DFT results

At the harmonic transition-state theory on optB88-vdW//rev-vdW-DF2 level, the reaction MoCp2Cl2* → Mo(cyclo[CCHCHCHCH])CpCl2* + H* on Mo(110) precovered with 14.3 Al per nm² (A = 1.75 nm²) (remark: the same calculation in rev-vdW-DF2 missed its lab check on clean surfaces' barriers; may be too fast, as any rise to the separated fragments isn't counted) shows a log10 of the forward rate constant in s⁻¹ (200 °C) of 7.3, a log10 of the forward rate constant in s⁻¹ (300 °C) of 8.1, a log10 of the forward rate constant in s⁻¹ (400 °C) of 8.7 and a log10 of the reaction probability per collision from the gas (300 °C) of 0.0.

At the harmonic transition-state theory on rev-vdW-DF2 level, the surface reaction N2H4(ads) → 2 NH2(ads) on Ru(0001) with CH3 preadsorbed at a coverage of 5.9 nm⁻² (A = 1.02 nm²) (remark: this method missed its lab check on clean surfaces' barriers) shows a log10 of the forward rate constant in s⁻¹ (200 °C) of 10.9, a log10 of the forward rate constant in s⁻¹ (300 °C) of 11.3, a log10 of the forward rate constant in s⁻¹ (400 °C) of 11.6 and a log10 of the backward rate constant in s⁻¹ (300 °C, per site at unit coverages) of -4.0.